Calculated properties

Compound; Space group; Case; Method; Remark; Result
reaction Si2Cl6* → 2 SiCl3* on Ni-terminated δ-Ni2Si(100) (axes b < a < c) precovered with 1.9 CH2CHCH2 per nm²; -; 1.05 nm² cell; RPBE//rev-vdW-DF2; "the barrier may be too high, as the path starts above the reactants' lowest state; the layer rearranges into a higher form than its reference, and a lower one may exist; the clean surface's value is doubtful; it binds differently on the clean surface"; ΔEa,app (covered − clean), with gas-phase reference states 2.02 eV
SiH₄* + F* → SiH₃* + HF* at the Si-terminated (10-12) facet of NbSi₂ with 16.3 F per nm² already preadsorbed; -; 1.53 nm² cell; harmonic transition-state theory on r2SCAN+rVV10//rev-vdW-DF2; "the same calculation in rev-vdW-DF2 missed its lab check on clean surfaces' barriers; the surface itself rearranges; the layer rearranges into a higher form than its reference, and a lower one may exist; the layer has a lower arrangement that the search missed; may include a further rebuilding of the surface; only an estimate, as no saddle converged"; log10 of the reverse rate constant in s⁻¹ at 300 °C, per site at unit coverages 1.2
HCOOH adsorbed on Ir(211) precovered with 1.8 CH2CHCH2 per nm²; -; 1.09 nm² cell; rev-vdW-DF2; -; "shortest O-Ir distance (adsorbate O, surface Ir) 1.99 Å; shortest C-Ir distance (adsorbate C, surface Ir) 2.13 Å; maximum O-C bond length within the adsorbate 1.39 Å; C–H bond length in the adsorbate 1.11 Å; O–H bond length in the adsorbate 0.98 Å"
reaction SiH₂(SiH₃)-SiH₃ + OH⁻ (Si-Si cleavage, aqueous, Si cluster model); -; 1 further explicit water, etchant at 1 mol/L, associative path; r2SCAN-D4/SMD//B3LYP-D4; "this method missed its lab check; with so few waters the separated reactants lie too high, so the etchant seems too reactive"; "G(reactant complex) − G(separated reactants) at 25 °C 24.5 kJ mol⁻¹; ΔG for forming the first intermediate, an adduct, from the separate reactants at 25 °C 6.0 kJ mol⁻¹; relative Gibbs energy of TS2 (Si-Si cleavage, 25 °C, separated reactants = 0) 17.7 kJ mol⁻¹; Gibbs energy of the 2nd intermediate with respect to the infinitely separated reactants at 25 °C (bond ruptured, new group attached to the centre) 7.0 kJ mol⁻¹; ΔG‡ for H transfer via TS3 measured from the separated reactants at 25 °C -2.0 kJ mol⁻¹; G(product complex) − G(separated reactants) at 25 °C -74.7 kJ mol⁻¹"
OH-terminated α-cristobalite SiO₂(101) with 4.9 OH nm⁻² as single silanols; -; "reaction Y-O-H* + AlMe3 → Y-O-AlMe2* + CH4 (next cycle's ligand exchange; following O-H* + YCp3 → O-Y(C5H5)2* + CpH and then O-Y(C5H5)2* + H2O → O-Y(C5H5)(OH)* + CpH and then O-Y(C5H5)(OH)* + H2O → O-Y(OH)2* + CpH; the grafted Y is bonded to three O and one OH of the surface), 1.63 nm² cell"; r2SCAN+rVV10; "a surface group had already gained or lost an atom, unlike in the equation; the starting fragment isn't quite the equation's"; post-reaction bond distance R(Al-O) of the newly formed bond 1.72 Å
indium zinc oxide (amorphous, 1 In per 2 Zn); -; "O atom (bonded to 2 In and 2 Zn; 2.97 Å from the defect) at an O vacancy (charge 0; the missing O was bonded to 2 In and 2 Zn; nearest metals Zn at 1.7 Å, In at 2.1 Å, In at 2.1 Å, Zn at 2.7 Å and Zn at 3.3 Å)"; r²SCAN; "not checked against measurements; a learned potential made the glass; it may ionize in a larger cell; with the core hole its sign may differ"; "initial-state O 1s core-level shift (CLS) from the mean O binding energy in the defect-free film 0.26 eV; initial-state ΔBE(O 1s) vs. the same atom without the defect 0.04 eV"
dissociation of adsorbed SiH₄ into adsorbed SiH₃ and H on the Cl-covered, Si-terminated NiSi₂(111) surface (7.8 Cl nm⁻²); -; 1.15 nm² cell; optB88-vdW//rev-vdW-DF2; "the same calculation in rev-vdW-DF2 missed its lab check on clean surfaces' barriers; the surface itself rearranges; the layer rearranges into a higher form than its reference, and a lower one may exist"; "forward activation barrier from the adsorbed reactant 1.87 eV; reverse reaction barrier with respect to separately adsorbed products 0.77 eV; Ea,app (from the gas-phase reactant) 1.67 eV; ΔEa,app (covered − clean), with gas-phase reference states 1.04 eV"
amorphous InGaZnO₄ with 6.9 OH/nm²; -; "band of the Hf-O stretch of O bonded to Hf and two Zn (mixed with the Zn-O stretch of O bonded to Hf and two Zn; skeletal bend at Zn bonded to four O; one mode per cell) at the reacting site after the step O-HfCl3* + H2O → O-HfCl2(OH)* + HCl (earlier: HfCl4 binds at O-H and loses Cl as HCl), 1.2 nm² cell"; r2SCAN+rVV10; "such values missed their lab check in r2SCAN+rVV10; one small patch, and a learned potential made the glass; other bonds also changed, which the equation doesn't show; the product may have lower forms"; "harmonic frequency 747 cm^-1; harmonic frequency ω of the deuterated analog (D for H) 758 cm^-1"
polar orthorhombic (Pca21) HfO₂ with Na on 6.25% of the cation sites and compensating vacancies on 4.69% of the O sites; -; stress-free, one quasi-random Hf30Na2O61 cell, uniform polarization reversal with oxygen crossing the cation planes, through Pbcm; r2SCAN+rVV10; "this method missed its lab check; real films switch at far lower fields"; "ideal coercive field from the steepest point of the switching energy profile, forward 23.3 MV/cm; intrinsic switching field from the maximum slope of the energy path, backward 19.4 MV/cm"
alpha-Al2O3; R-3c; C on Al's site next to Zn on Al's site, charge +1, spin 1/2, about C1 symmetry, nucleus: Al with 6 O at 1.83 to 1.99 Å, 1.83 Å from the atom with the most spin; HSE; the isotropic part lacks core polarization; "²⁷Al isotropic hyperfine coupling constant -25.8 MHz; ²⁷Al dipolar hyperfine coupling b (A∥ = a_iso + 2b) 1.33 MHz"
amorphous indium gallium zinc oxide with an atomic ratio of In:Ga:Zn = 4:2:3; -; "Ga atom (neighbours O at 1.82, 1.91 and 1.95 Å; H at 1.57 Å; nearest metal Zn at 2.97 Å; 1.57 Å from the defect) at an O vacancy with one H 2.7 Å away (charge -1; as H on metal; the missing O was bonded to 1 In, 1 Ga and 1 Zn; the metals nearest to the vacant site are Zn at 1.8 Å, In at 1.8 Å, In at 2.8 Å, In at 2.9 Å and Ga at 3.1 Å)"; r2SCAN ΔSCF; "not checked against measurements; a learned potential made the glass; metals trap two of the electrons, and in HSE06 such forms are almost never as stable as charge +1; without the cell's charged background, about 0.2 eV higher per unit of positive charge"; core-electron binding energy shift ΔCEBE of Ga 2p from the Ga mean in the defect-free film 0.07 eV
pentatitanium trisilicide (Ti₅Si₃); P6₃/mcm; helium trapped by the silicon vacancy, He next to 2 Ti, including the vacancy's formation, He taken from He gas, removed Si referred to the pure element; r2SCAN+rVV10 on rescaled r2SCAN geometries; not checked against measurements; "heat of solution without zero-point correction 5.47 eV; E_sol incl. r2SCAN ZPE 5.55 eV"